Simulation summary

compound, symmetry, system, theory, remark, result
α-Ga4GeO8, C2/m, "Mg on Ga's site, site 4i at 0.24 0 0.64", DD-RSH-CAM, further charges may be stable, "zero-phonon line energy E_ZPL for capture of an electron by the defect with charge 0 3.58 eV; relaxation energy for electron capture in charge state 0 1.50 eV; mean phonon energy E_ph for capture of an electron by the 0 charge state 59 meV; lower bound on the Huang–Rhys factor S for electron capture in charge state 0 25.5; classical barrier for nonradiative electron capture in the 0 charge state 0.73 eV; free-to-bound emission peak (radiative electron capture, initial q = 0) 2.09 eV"
CuAu-type In0.5Ga0.5As, -, "interstitial H atom (H_i), optimal growth conditions for forming the defect", r2SCAN+rVV10 with HSE06 band edges, further charges may be stable, formation energy in the +1 charge state with the Fermi level at the valence band maximum 1.39 eV; formation energy in the -1 charge state with the Fermi level at the valence band maximum 2.75 eV
Pt0.95Mo0.05Se2, No. 164, random solid solution, r2SCAN+rVV10, -, alloy mixing energy E_mix 10.6 meV/atom; alloy interaction parameter 0.666 eV per shared site; net spin magnetization 0.05 μB/atom; mass density 9.16 g/cm^3; relative excess volume V^E/V_Vegard -0.7 %
3R-MoTe2, R3m, Mo vacancy, r2SCAN+rVV10 with HSE06 band edges, further charges may be stable, ε(-2/-3) − E_v 1.19 eV; E_c − ε(-2/-3) 0.06 eV
CaIr2P2, P3221, "(0001) surface, ending in P over CaIr, from the bulk band edges", r²SCAN, -, E_vac − E_CBM 3.65 eV
PbTi3O7, No. 11, vacancy on the Pb sublattice (V_Pb), r2SCAN with HSE06 band edges, -, unpaired electron number in the q = -1 state 1; unpaired electron number in the q = -2 state 0.00
Ba5Se4S, Immm, "(001) surface, ending in half a plane of BaSe over BaSe, BaSe and BaS, from the bulk band edges", HSE06, -, E_vac − E_CBM 2.12 eV
CsCl-type YbRh, -, -, r²SCAN, -, DOS at E_F with SOC 2.03 per eV per atom
TiTaC2, No. 123, single phosphorus impurity atom, r²SCAN, it replaces C, solution energy E_sol at solute saturation 1.94 eV; volume change of the host lattice 9.6 Å³ per solute atom
Sc4Zn2InGa, No. 166, "(10-11) face, outermost layer a half layer of In, subsurface Sc", r²SCAN, -, vertical relaxation of surface indium (negative towards the centre of the slab) -0.09 angstrom
bixbyite indium sesquioxide, -, vacancy on the In sublattice (V_In), PBE0, the host may rearrange around v_In(+1), ε(+1/0) − E_v 1.21 eV
L12 NiPt3, Pm-3m, dilute Zn solute, r²SCAN, it replaces Ni; with a chemical potential of -0.31 eV for the replaced atom, solution energy referenced to the solute's elemental chemical potential -1.44 eV
h-boron nitride, No. 194, Ru dopant on a B site (Ru_B), r2SCAN+rVV10 with HSE06 band edges, -, unpaired electron number in the q = +2 state 1; unpaired electron number in the q = +1 state 0.00; unpaired electron number in the q = 0 state 1; unpaired electron number in the q = -1 state 0.00; unpaired electron number in the q = -2 state 1; unpaired electron number in the q = -3 state 0.00
HfZrO4, Cmmm, Al on Zr's site, DD-RSH-CAM, -, ε(+3/+2) − E_v 1.23 eV; E_c − ε(+3/+2) 5.22 eV; ε(0/-1) − E_v 1.79 eV; E_c − ε(0/-1) 4.65 eV
ScAlCO, No. 186, "Cr dopant on a Sc site (Cr_Sc), optimal growth conditions for forming the defect", r2SCAN with HSE06 band edges, further charges may be stable, defect formation energy with E_F halfway between the VBM and CBM 1.00 eV
Cu2BeSiTe4, I-42m, Be on Cu's site, HSE06, -, ε(+1/0) − E_v 0.79 eV; E_c − ε(+1/0) 0.03 eV